DFT results

We ran r2SCAN on Zr2Co2Ga3Al7 (space group Pma2) and found that its bulk modulus is 122 GPa. We ran r2SCAN on YWB$_{4}$ (space group Pbam) and found that its volume is 10.6 Å³ per atom.